Crystal; Method; Remark; Result
rhombohedral MoS₂(0001)/ε-GaSe(0001) interface; r2SCAN+rVV10; -; "work of separation 0.254 J/m²; shortest distance across 3.52 Å; interface dipole 0.0921 eV"
tetragonal TiAlN₂(001) [rock salt (100)]/face-centered cubic Au(100) interface; r2SCAN+rVV10; -; "work of separation 2.23 J/m²; shortest distance across 2.61 Å; contact potential -3.52 eV"
foordite SnNb₂O₆(100)/tetragonal SnO₂(101) interface; r2SCAN+rVV10; -; "work of separation 0.910 J/m²; shortest distance across 2.15 Å; interface dipole -0.0662 eV"
Fm-3m Pb(110) on C2/m AlNbO4(001); r2SCAN+rVV10; this method failed a lab check: work of separation; work of separation 0.336 J/m²
cubic CoSi₂(111)/trigonal SnSe₂(0001) interface; r2SCAN+rVV10; this method failed a lab check: work of separation; work of separation 1.21 J/m²
Fm-3m GeTe(110) on Pmc21 ScAlN2(110) [wurtzite (10-10)], fit 2; r2SCAN+rVV10; -; "work of separation 1.21 J/m²; shortest distance across 1.91 Å; interface dipole 2.07 eV"
cubic TiN(100)/tetragonal BaTe₂(101) interface; r2SCAN+rVV10; this method failed a lab check: work of separation; work of separation 0.906 J/m²
face-centered cubic Al(100)/cubic SrZrO₃(100) interface; r2SCAN+rVV10; this method failed a lab check: work of separation; work of separation 1.34 J/m²
cubic BaMoO₃(110)/hexagonal InGaO₃(112̄0) interface; r2SCAN+rVV10; this method failed a lab check: work of separation; work of separation 1.62 J/m²
rhombohedral RbTbS₂(101̄4)/cubic BaSnO₃(110) interface; r2SCAN+rVV10; -; "work of separation 0.826 J/m²; shortest distance across 2.26 Å; interface dipole -0.130 eV"
cubic YIr₂(110)/tetragonal Ga₂AsP(112) [zincblende (110)] interface; r2SCAN+rVV10; this method failed a lab check: work of separation; work of separation 2.83 J/m²
face-centered cubic Pt(111)/hexagonal ScB₂(112̄0) interface, lattice match 4; r2SCAN+rVV10; -; "work of separation 5.28 J/m²; shortest distance across 2.15 Å; contact potential 2.10 eV"
Ru(0001) on top of BeO(101̄0); r2SCAN+rVV10; this method failed a lab check: a work of adhesion's change between two substrates; "work of separation 0.820 J/m²; work of adhesion (at most twice the metal's surface energy) 0.817 J/m²; contact angle 138 degrees"
L12 ScRh₃(111)/face-centered cubic Rh(111) interface; r2SCAN+rVV10; -; "work of separation 5.00 J/m²; shortest distance across 2.66 Å; contact potential -0.857 eV"
cubic InAs(110)/rhombohedral CuAlO₂(011̄2) interface; r2SCAN+rVV10; -; "work of separation 0.794 J/m²; shortest distance across 2.39 Å; interface dipole 0.258 eV"
I4/m CsAgO(100) on Pn-3m Cu2O(111); r2SCAN+rVV10; -; "work of separation 0.836 J/m²; shortest distance across 1.77 Å; interface dipole -2.26 eV"
tetragonal FePt(001)/cubic FeCo(110) interface; r2SCAN+rVV10; -; "work of separation 4.77 J/m²; shortest distance across 2.31 Å; contact potential -0.496 eV"
trigonal CuScS₂(112̄0)/rhombohedral NaLuS₂(0001) interface; r2SCAN+rVV10; -; "work of separation 0.566 J/m²; shortest distance across 2.53 Å; interface dipole 2.28 eV"
orthorhombic LaFeO₃(100)/cubic Ge(110) interface; r2SCAN+rVV10; -; "work of separation 1.47 J/m²; shortest distance across 1.90 Å; interface dipole -1.14 eV"
P213 CoSi(110) on P63/mmc MnBi(10-10); r2SCAN+rVV10; -; "work of separation 1.65 J/m²; shortest distance across 2.59 Å; contact potential 0.605 eV"
rhombohedral NaLuS₂(101̄4)/hexagonal MoSe₂(0001) interface, lattice match 2; r2SCAN+rVV10; -; "work of separation 0.329 J/m²; shortest distance across 3.48 Å; interface dipole -0.0319 eV"
orthorhombic FeAl₃Si₂(001)/hexagonal Ru(101̄0) interface, lattice match 2; r2SCAN+rVV10; -; "work of separation 5.14 J/m²; shortest distance across 2.31 Å; contact potential -0.205 eV"
Fm-3m Al(100) on P6/mmm NbAu2(11-20), fit 3; r2SCAN+rVV10; -; "work of separation 3.47 J/m²; shortest distance across 2.47 Å; contact potential -0.700 eV"
tetragonal PbTiO₃(100)/orthorhombic Sc₂Te₃(001) interface; r2SCAN+rVV10; -; "work of separation 0.849 J/m²; shortest distance across 1.96 Å; interface dipole -1.34 eV"
trigonal CaSb₂O₆(112̄0)/cubic Si(111) interface, lattice match 2; r2SCAN+rVV10; -; "work of separation 3.48 J/m²; shortest distance across 1.62 Å; interface dipole 0.742 eV"
cubic VN(100)/wurtzite-derived Mg₂PN₃(100) interface; r2SCAN+rVV10; this method failed a lab check: work of separation; work of separation 0.896 J/m²
Fm-3m PtSn2(110) on Pm-3m PrCd(110); r2SCAN+rVV10; -; "work of separation 2.03 J/m²; shortest distance across 2.92 Å; contact potential 1.26 eV"
monoclinic Sr₂B₂O₅(100)/tetragonal CuInS₂(101) interface; r2SCAN+rVV10; -; "work of separation 1.19 J/m²; shortest distance across 2.12 Å; interface dipole -2.54 eV"
tetragonal AgIn₅Se₈(001)/cubic GeTe(100) interface; r2SCAN+rVV10; -; "work of separation 0.466 J/m²; shortest distance across 2.90 Å; interface dipole 0.274 eV"
hexagonal MoP(101̄0)/rhombohedral HgIn(112̄0) interface; r2SCAN+rVV10; -; "work of separation 1.36 J/m²; shortest distance across 2.62 Å; contact potential 1.40 eV"
Fm-3m Cu(100) on Fm-3m YN(100); r2SCAN+rVV10; this method failed a lab check: work of separation; work of separation 1.88 J/m²
ZrNbS₄ homobilayer; r2SCAN+rVV10; this method failed a lab check: work of separation; work of separation 0.322 J/m²